Calculated properties

Ga6P3AsSb2 (P3m1) was studied in GAM, where its average volume per atom equals 24.9 Å^3/atom.
Rh3PtAl4 (#47) was studied in BEEF-vdW, where its density of electronic states g(E) within roughly 0.2 eV on either side of the Fermi level equals 0.290 states/eV per atom.